Compound & Symmetry & Case & Method & Largest host-atom relaxation distance [Å] \\
\hline
monoclinic CaLa2RuO6 & P21/c, no. 14 & neutral interstitial La, 40-atom simulation cell & r2SCAN & 0.789 \\